{"formula": "amorphous InGaZnO4 of low density (5.53 g/cm³)", "case": "O atom (bonded to 2 In and 1 Ga; 3.90 Å from the defect) at interstitial H (charge -1; as a hydroxyl; nearest metals In at 2.5 Å, In at 2.7 Å, Zn at 2.7 Å, In at 2.7 Å and In at 2.9 Å)", "xc": "HSE06 on r2SCAN geometries", "remark": "such values missed their lab check; a learned potential made the glass; metals trap two of the electrons, and in HSE06 such forms are almost never as stable as charge +1; includes a lasting rearrangement of the glass", "electric quadrupole coupling constant C_Q of the O-17 nucleus [MHz]": 5.10}